DFT results

CH4 adsorbed on Al/Cu-terminated θ-CuAl2(101) / r²SCAN+rVV10//rev-vdW-DF2 (remark: the same calculation in rev-vdW-DF2 missed its lab check on binding energies) / free energy of adsorption with harmonic vibrational contributions at 200 °C and 10 Pa: 0.65 eV / free energy of adsorption with harmonic vibrational contributions at 300 °C and 10 Pa: 0.80 eV / free energy of adsorption with harmonic vibrational contributions at 400 °C and 10 Pa: 0.94 eV
cyclo[C(CH$_2$CH$_3$)CH$_2$CH$_2$CH$_2$CH]/Ni$_2$Al$_3$(10$\bar{1}$1) adsorption system (Al-terminated surface) / optB88-vdW//rev-vdW-DF2 (remark: the same calculation in rev-vdW-DF2 missed its lab check on binding energies) / free energy of adsorption with harmonic vibrational contributions at 200 °C and 10 Pa: -0.33 eV / free energy of adsorption with harmonic vibrational contributions at 300 °C and 10 Pa: -0.04 eV / free energy of adsorption with harmonic vibrational contributions at 400 °C and 10 Pa: 0.24 eV
cyclo[CH2CH2CH2CH2CH2CH2CHCH] adsorbed on Rh(100) / rev-vdW-DF2 (remark: this method missed its lab check on binding energies) / free energy of adsorption with harmonic vibrational contributions at 200 °C and 10 Pa: -0.56 eV / free energy of adsorption with harmonic vibrational contributions at 300 °C and 10 Pa: -0.28 eV / free energy of adsorption with harmonic vibrational contributions at 400 °C and 10 Pa: 0.00 eV
Al/Ni-terminated NiAl(110) with adsorbed Ni(CO)$_4$ / optB88-vdW//rev-vdW-DF2 (remark: the same calculation in rev-vdW-DF2 missed its lab check on binding energies) / free energy of adsorption with harmonic vibrational contributions at 200 °C and 10 Pa: -0.35 eV / free energy of adsorption with harmonic vibrational contributions at 300 °C and 10 Pa: -0.08 eV / free energy of adsorption with harmonic vibrational contributions at 400 °C and 10 Pa: 0.18 eV
Al(Me-amd)(CH3)2 adsorbed on Al-terminated RuAl(100), Me-amd: N,N'-dimethylacetamidinate / r²SCAN+rVV10//rev-vdW-DF2 (remark: the same calculation in rev-vdW-DF2 missed its lab check on binding energies) / free energy of adsorption with harmonic vibrational contributions at 200 °C and 10 Pa: -0.12 eV / free energy of adsorption with harmonic vibrational contributions at 300 °C and 10 Pa: 0.25 eV
iPr-dad adsorbed on Ni/Si-terminated NiSi(010) (axes b < a < c), iPr-dad: 1,4-diisopropyl-1,4-diazabutadiene / RPBE//rev-vdW-DF2 (remark: the same calculation in rev-vdW-DF2 missed its lab check on binding energies; may include a sideways shift of the top layer, which this method favours) / free energy of adsorption with harmonic vibrational contributions at 200 °C and 10 Pa: 0.32 eV / free energy of adsorption with harmonic vibrational contributions at 300 °C and 10 Pa: 0.64 eV / free energy of adsorption with harmonic vibrational contributions at 400 °C and 10 Pa: 0.95 eV
CH3OH adsorbed on Si-terminated ZrSi2(021) (axes c < a < b) / r²SCAN+rVV10//rev-vdW-DF2 (remark: the same calculation in rev-vdW-DF2 missed its lab check on binding energies) / free energy of adsorption with harmonic vibrational contributions at 200 °C and 10 Pa: 0.38 eV / free energy of adsorption with harmonic vibrational contributions at 300 °C and 10 Pa: 0.62 eV / free energy of adsorption with harmonic vibrational contributions at 400 °C and 10 Pa: 0.85 eV
Pt(111) with adsorbed SiF$_4$ / r²SCAN+rVV10//rev-vdW-DF2 (remark: the same calculation in rev-vdW-DF2 missed its lab check on binding energies) / free energy of adsorption with harmonic vibrational contributions at 200 °C and 10 Pa: 0.74 eV / free energy of adsorption with harmonic vibrational contributions at 300 °C and 10 Pa: 0.94 eV / free energy of adsorption with harmonic vibrational contributions at 400 °C and 10 Pa: 1.15 eV
BH$_2$OC(CF$_3$)(CHC(CF$_3$)(O))* on Ir(111) / rev-vdW-DF2 (remark: this method missed its lab check on binding energies; a bond is so stretched that an adsorbate may be little more than its pieces; a lower, chelated state may have been missed; some starts fell apart, so it may be short-lived) / free energy of adsorption with harmonic vibrational contributions at 200 °C and 10 Pa: -0.86 eV / free energy of adsorption with harmonic vibrational contributions at 300 °C and 10 Pa: -0.55 eV / free energy of adsorption with harmonic vibrational contributions at 400 °C and 10 Pa: -0.25 eV
AlH$_2$Br adsorbed on Al-terminated D023-ZrAl$_3$(110) / r²SCAN+rVV10//rev-vdW-DF2 (remark: the same calculation in rev-vdW-DF2 missed its lab check on binding energies) / free energy of adsorption with harmonic vibrational contributions at 200 °C and 10 Pa: -1.13 eV / free energy of adsorption with harmonic vibrational contributions at 300 °C and 10 Pa: -0.87 eV / free energy of adsorption with harmonic vibrational contributions at 400 °C and 10 Pa: -0.61 eV
Al(N(CH3)2)2I adsorbed on Al/Cu-terminated η2-CuAl(001) (axes b < c < a) / RPBE//rev-vdW-DF2 (remark: the same calculation in rev-vdW-DF2 missed its lab check on binding energies) / free energy of adsorption with harmonic vibrational contributions at 200 °C and 10 Pa: 0.05 eV / free energy of adsorption with harmonic vibrational contributions at 300 °C and 10 Pa: 0.38 eV / free energy of adsorption with harmonic vibrational contributions at 400 °C and 10 Pa: 0.71 eV
cyclo[C(CH2)CHCHCHCH] adsorbed on Hf/N-terminated HfN(100) / RPBE//rev-vdW-DF2 (remark: the same calculation in rev-vdW-DF2 missed its lab check on binding energies) / free energy of adsorption with harmonic vibrational contributions at 200 °C and 10 Pa: -0.69 eV / free energy of adsorption with harmonic vibrational contributions at 300 °C and 10 Pa: -0.42 eV / free energy of adsorption with harmonic vibrational contributions at 400 °C and 10 Pa: -0.15 eV
Si/Ti-terminated Ti$_5$Si$_3$(0001) with adsorbed CH$_2$CHCCH / rev-vdW-DF2 (remark: this method missed its lab check on binding energies; the program warned about an electronic state) / free energy of adsorption with harmonic vibrational contributions at 200 °C and 10 Pa: -3.22 eV / free energy of adsorption with harmonic vibrational contributions at 300 °C and 10 Pa: -2.92 eV / free energy of adsorption with harmonic vibrational contributions at 400 °C and 10 Pa: -2.62 eV